Simulation summary

Task: estimate the HSE06 result for the orthorhombic Zr₂Ru₃PdSi₃ (010) surface (Amm2, No. 38) (5.4 Å thick layer) (remark: doubtful: it includes the strain energy of another functional's geometry).
Answer: surface energy 2.53 J/m2

Q: What does PBEsol give for a neutral silicon vacancy (V_{Si}) (site 2 of 5) in monoclinic Ge₂Si₉C (Cm, No. 8) (48 atoms per supercell)?
A: The calculated gap between filled and empty levels is 0.000 eV.

Q: What does HSE06 give for a neutral Nb-on-Al antisite in NbPd2Al (P4/mmm) (32-atom cell, from the pure elements) (remark: doubtful: it includes the strain energy of another functional's geometry)?
A: The defect formation energy is 2.86 eV.

Q: What does r2SCAN give for the monoclinic InGaPSb (010) surface (Cm, No. 8) (8.5 Å thick layer)?
A: The surface energy is 0.51 J/m2.

Q: What does r2SCAN give for the orthorhombic Mn₃P (001) surface (Cmcm, No. 63) (6.9 Å thick layer) (remark: not the ground state)?
A: The mean distance to the nearest neighbour is 2.404 Å, the distance between the film's outermost nuclei is 5.689 Å and the shortest distance between two atoms is 2.305 Å.

Task: estimate the PBEsol result for a neutral niobium-on-nickel antisite (Nb_{Ni}) (site 5 of 5) in tetragonal NbCrNi₁₄ (P4/mmm, No. 123) (32 atoms per supercell).
Answer: mean outward shift of the defect site's first shell of neighbours 0.052 Å and largest shift of a host atom 0.130 Å

Q: What does HISS give for the orthorhombic TiMo (100) surface (Pmmn, No. 59) (8.9 Å thick layer) (remark: doubtful: it includes the strain energy of another functional's geometry)?
A: The surface energy is 2.63 J/m2.

Task: estimate the LDA result for substitutional lutetium on the uranium site (Lu_{U}) in orthorhombic UAu₂Al₂ (Cmme, No. 67) (1 of 6 replaced) (remark: not the ground state; doubtful: it includes the strain energy of another functional's geometry).
Answer: substitution energy -2.14 eV